First-principles data

r2SCAN meta-GGA run on Sc₂PdIn (P4/mmm, No. 123) finished: Vzz at the Sc nucleus = 0.92 ×10²¹ V/m², EFG asymmetry (Sc) = 0.90, magnitude of the Sc quadrupole coupling constant = 4.88 MHz, highest-frequency Sc NQR line = 0.954 MHz, Vzz at the Pd nucleus = 2.92 ×10²¹ V/m², EFG asymmetry (Pd) = 0.00
r2SCAN+rVV10 run on Cs4Th3PuS8 (R-3m) finished: Vzz at the Th nucleus = 12.8 ×10²¹ V/m², EFG asymmetry (Th) = 0.26, magnitude of the Th quadrupole coupling constant = 963 MHz, highest-frequency Th NQR line = 285 MHz
r2SCAN+U run on CoF₃ (cobalt trifluoride) (P4/mbm, No. 127) finished: Vzz at the Co nucleus = 19.3 ×10²¹ V/m², EFG asymmetry (Co) = 0.29, magnitude of the Co quadrupole coupling constant = 196 MHz, highest-frequency Co NQR line = 41.7 MHz
r2SCAN+U run on Ca₂AlVO₅ (Cm, No. 8) finished: Vzz at the V nucleus = -5.28 ×10²¹ V/m², EFG asymmetry (V) = 0.76, magnitude of the V quadrupole coupling constant = 6.64 MHz, highest-frequency V NQR line = 1.33 MHz
r2SCAN meta-GGA run on CsOsWO₆ (Imma, No. 74) finished: Vzz at the Cs nucleus = 0.58 ×10²¹ V/m², EFG asymmetry (Cs) = 0.47, magnitude of the Cs quadrupole coupling constant = 0.048 MHz, highest-frequency Cs NQR line = 0.010 MHz, Vzz at the W nucleus = 12.9 ×10²¹ V/m², EFG asymmetry (W) = 0.76
r2SCAN+rVV10 run on K₂LiAsS₄ (Fddd, No. 70) finished: Vzz at the K nucleus = 2.10 ×10²¹ V/m², EFG asymmetry (K) = 0.61, magnitude of the K quadrupole coupling constant = 3.06 MHz, highest-frequency K NQR line = 1.62 MHz, Vzz at the Li nucleus = 0.055 ×10²¹ V/m², EFG asymmetry (Li) = 0.70
r2SCAN meta-GGA run on ScMgZr₄ (P2₁/m, No. 11) finished: Vzz at the Sc nucleus = 1.38 ×10²¹ V/m², EFG asymmetry (Sc) = 0.90, magnitude of the Sc quadrupole coupling constant = 7.37 MHz, highest-frequency Sc NQR line = 1.44 MHz, Vzz at the Mg nucleus = 0.79 ×10²¹ V/m², EFG asymmetry (Mg) = 0.69
r2SCAN+rVV10 run on TiVTe₄ (C2/m, No. 12) finished: Vzz at the Ti nucleus = -2.99 ×10²¹ V/m², EFG asymmetry (Ti) = 0.38, magnitude of the Ti quadrupole coupling constant = 17.8 MHz, highest-frequency Ti NQR line = 3.76 MHz, Vzz at the V nucleus = 3.31 ×10²¹ V/m², EFG asymmetry (V) = 0.76
r2SCAN+rVV10 run on InSn₂Se₄ (I-42d, No. 122) finished: Vzz at the Se nucleus = -16.5 ×10²¹ V/m², EFG asymmetry (Se) = 0.53
r2SCAN meta-GGA run on Sr₂AgRuO₆ (R3, No. 146) finished: Vzz at the Ag nucleus = 2.17 ×10²¹ V/m², EFG asymmetry (Ag) = 0.00, Vzz at the Ru nucleus = -1.18 ×10²¹ V/m², EFG asymmetry (Ru) = 0.00, magnitude of the Ru quadrupole coupling constant = 13.2 MHz, highest-frequency Ru NQR line = 3.95 MHz
r2SCAN+rVV10 run on PtCr₂Te₆ (P-31m, No. 162) finished: Vzz at the Cr nucleus = 1.02 ×10²¹ V/m², EFG asymmetry (Cr) = 0.00, magnitude of the Cr quadrupole coupling constant = 3.70 MHz, highest-frequency Cr NQR line = 1.85 MHz, Vzz at the Te nucleus = 29.4 ×10²¹ V/m², EFG asymmetry (Te) = 0.20
r2SCAN meta-GGA run on BaGa₂TeO₆ (C2/c, No. 15) finished: Vzz at the Ba nucleus = -7.51 ×10²¹ V/m², EFG asymmetry (Ba) = 0.84, magnitude of the Ba quadrupole coupling constant = 42.9 MHz, highest-frequency Ba NQR line = 23.8 MHz, Vzz at the Ga nucleus = 6.11 ×10²¹ V/m², EFG asymmetry (Ga) = 0.61
r2SCAN+rVV10 run on Ba₃AsN (Pnma, No. 62) finished: Vzz at the As nucleus = -2.80 ×10²¹ V/m², EFG asymmetry (As) = 1, magnitude of the As quadrupole coupling constant = 21.0 MHz, highest-frequency As NQR line = 12.1 MHz, Vzz at the N nucleus = 0.43 ×10²¹ V/m², EFG asymmetry (N) = 0.30
r2SCAN meta-GGA run on Y₃GeO₂ (Immm, No. 71) finished: Vzz at the Ge nucleus = 5.75 ×10²¹ V/m², EFG asymmetry (Ge) = 0.77, magnitude of the Ge quadrupole coupling constant = 27.3 MHz, highest-frequency Ge NQR line = 4.32 MHz, Vzz at the O nucleus = 1.67 ×10²¹ V/m², EFG asymmetry (O) = 0.53
r2SCAN meta-GGA run on Ba2Sr6PdAu (Fm-3m) finished: Vzz at the Au nucleus = 0.00 ×10²¹ V/m²
r2SCAN+U+rVV10 run on RbSrMnBr₅ (C2/c, No. 15) finished: Vzz at the Rb nucleus = 4.05 ×10²¹ V/m², EFG asymmetry (Rb) = 0.30, magnitude of the Rb quadrupole coupling constant = 13.1 MHz, highest-frequency Rb NQR line = 6.63 MHz, Vzz at the Sr nucleus = -5.79 ×10²¹ V/m², EFG asymmetry (Sr) = 0.11
r2SCAN meta-GGA run on CoNiSb₄ (P2/m, No. 10) finished: Vzz at the Co nucleus = -1.38 ×10²¹ V/m², EFG asymmetry (Co) = 0.27, magnitude of the Co quadrupole coupling constant = 14.0 MHz, highest-frequency Co NQR line = 2.97 MHz, Vzz at the Ni nucleus = -1.95 ×10²¹ V/m², EFG asymmetry (Ni) = 0.06
r2SCAN meta-GGA run on Sr₄ZnGa (P-1, No. 2) finished: Vzz at the Zn nucleus = -2.55 ×10²¹ V/m², EFG asymmetry (Zn) = 0.77, magnitude of the Zn quadrupole coupling constant = 7.53 MHz, highest-frequency Zn NQR line = 2.07 MHz, Vzz at the Ga nucleus = -4.14 ×10²¹ V/m², EFG asymmetry (Ga) = 0.67
r2SCAN+rVV10 run on SrCd₃Cl₈ (R-3m, No. 166) finished: Vzz at the Sr nucleus = 3.59 ×10²¹ V/m², EFG asymmetry (Sr) = 0.00, magnitude of the Sr quadrupole coupling constant = 26.4 MHz, highest-frequency Sr NQR line = 4.41 MHz, Vzz at the Cd nucleus = 3.99 ×10²¹ V/m², EFG asymmetry (Cd) = 0.45
r2SCAN meta-GGA run on Cs₄Tl₂O (R-3m, No. 166) finished: Vzz at the Tl nucleus = -6.41 ×10²¹ V/m², EFG asymmetry (Tl) = 0.37
r2SCAN meta-GGA run on TiNbSnB (P-6m2, No. 187) finished: Vzz at the Ti nucleus = 1.96 ×10²¹ V/m², EFG asymmetry (Ti) = 0.00, magnitude of the Ti quadrupole coupling constant = 11.7 MHz, highest-frequency Ti NQR line = 2.50 MHz, Vzz at the Nb nucleus = 3.78 ×10²¹ V/m², EFG asymmetry (Nb) = 0.00
r2SCAN meta-GGA run on ScNb₂Mn₃ (P4/mmm, No. 123) finished: Vzz at the Sc nucleus = -4.23 ×10²¹ V/m², EFG asymmetry (Sc) = 0.00, magnitude of the Sc quadrupole coupling constant = 22.5 MHz, highest-frequency Sc NQR line = 4.82 MHz, Vzz at the Nb nucleus = 4.07 ×10²¹ V/m², EFG asymmetry (Nb) = 0.00
r2SCAN+U run on Ba2Cu3AmO6 (P4/mmm) finished: Vzz at the Ba nucleus = 14.2 ×10²¹ V/m², EFG asymmetry (Ba) = 0.01, magnitude of the Ba quadrupole coupling constant = 81.1 MHz, highest-frequency Ba NQR line = 40.6 MHz
r2SCAN meta-GGA run on AgVF₆ (R-3m, No. 166) finished: Vzz at the Ag nucleus = 2.87 ×10²¹ V/m², EFG asymmetry (Ag) = 0.00, Vzz at the V nucleus = -0.40 ×10²¹ V/m², EFG asymmetry (V) = 0.00, magnitude of the V quadrupole coupling constant = 0.504 MHz, highest-frequency V NQR line = 0.108 MHz